crystal	symmetry	method	remark	result
Mn2ZnAl	P4/mmm	DFT (r2SCAN)	-	maximum atomic magnetic moment μ_max 3.33 Bohr magnetons; saturation magnetization 0.00 T; absolute spin polarisation at the Fermi level 0.00 %; lowest energy among non-FM spin configurations, referenced to FM -31 meV per magnetic atom
Co₂Ni₄B	C2/m, No. 12	DFT (r2SCAN)	the magnetic order is undecided	maximum atomic magnetic moment μ_max 1.99 Bohr magnetons; saturation magnetization 0.77 T; absolute spin polarisation at the Fermi level 47 %; lowest energy among non-FM spin configurations, referenced to FM 0.0 meV per magnetic atom
Li₂Ca₉Ni₂Pd₅N₄	Pmm2, No. 25	DFT (r2SCAN)	-	maximum atomic magnetic moment μ_max 0.66 Bohr magnetons; saturation magnetization 0.00 T; absolute spin polarisation at the Fermi level 0.00 %; lowest energy among non-FM spin configurations, referenced to FM -12 meV per magnetic atom
Fe₃(PO₄)(OH)₆·3H₂O	Cmc2₁, No. 36	r2SCAN+U+rVV10	-	maximum atomic magnetic moment μ_max 4.04 Bohr magnetons; saturation magnetization 0.23 T; lowest energy among non-FM spin configurations, referenced to FM -89 meV per magnetic atom
NaMnMoO₄F	C2/c, No. 15	r2SCAN+U	-	maximum atomic magnetic moment μ_max 4.22 Bohr magnetons; saturation magnetization 0.00 T; lowest energy among non-FM spin configurations, referenced to FM -16 meV per magnetic atom
MnCrF7	C2	r2SCAN+U+rVV10	the magnetic order is undecided	maximum atomic magnetic moment μ_max 3.27 Bohr magnetons; saturation magnetization 0.66 T; lowest energy among non-FM spin configurations, referenced to FM 0.0 meV per magnetic atom
MgCoS₂	Pmn2₁, No. 31	r2SCAN+rVV10	-	maximum atomic magnetic moment μ_max 2.16 Bohr magnetons; saturation magnetization 0.00 T
Fe₃GaO₆	Pna2₁, No. 33	DFT (r2SCAN)	-	maximum atomic magnetic moment μ_max 3.81 Bohr magnetons; saturation magnetization 0.56 T; lowest energy among non-FM spin configurations, referenced to FM -260 meV per magnetic atom
Ti6MnGe	P-4	DFT (r2SCAN)	-	maximum atomic magnetic moment μ_max 2.66 Bohr magnetons; saturation magnetization 0.06 T; absolute spin polarisation at the Fermi level 9 %; lowest energy among non-FM spin configurations, referenced to FM 14 meV per magnetic atom
Mn₄O₅(OH)₃	P1, No. 1	r2SCAN+U	-	maximum atomic magnetic moment μ_max 3.40 Bohr magnetons; lowest energy among non-FM spin configurations, referenced to FM 14 meV per magnetic atom
Co2SiB	P21	DFT (r2SCAN)	-	maximum atomic magnetic moment μ_max 0.67 Bohr magnetons; saturation magnetization 0.33 T; absolute spin polarisation at the Fermi level 46 %; lowest energy among non-FM spin configurations, referenced to FM 25 meV per magnetic atom
Sc2IrO6	P321	DFT (r2SCAN)	-	maximum atomic magnetic moment μ_max 1.14 Bohr magnetons; saturation magnetization 0.00 T; lowest energy among non-FM spin configurations, referenced to FM -54 meV per magnetic atom
YSc₂Ge	P4₂/n, No. 86	DFT (r2SCAN)	-	maximum atomic magnetic moment μ_max 0.30 Bohr magnetons; saturation magnetization 0.00 T; absolute spin polarisation at the Fermi level 0.00 %; lowest energy among non-FM spin configurations, referenced to FM -18 meV per magnetic atom
CoRh₃O₆	R3m, No. 160	DFT (r2SCAN)	the magnetic order is undecided	maximum atomic magnetic moment μ_max 2.39 Bohr magnetons; saturation magnetization 0.00 T; absolute spin polarisation at the Fermi level 67 %; lowest energy among non-FM spin configurations, referenced to FM -9 meV per magnetic atom
ScTi2Mn	Cmcm	DFT (r2SCAN)	-	maximum atomic magnetic moment μ_max 3.85 Bohr magnetons; saturation magnetization 0.18 T; absolute spin polarisation at the Fermi level 1 %; lowest energy among non-FM spin configurations, referenced to FM 48 meV per magnetic atom
NiFeAl₂S₅	Pnma, No. 62	r2SCAN+rVV10	-	maximum atomic magnetic moment μ_max 3.34 Bohr magnetons; saturation magnetization 0.00 T; lowest energy among non-FM spin configurations, referenced to FM -122 meV per magnetic atom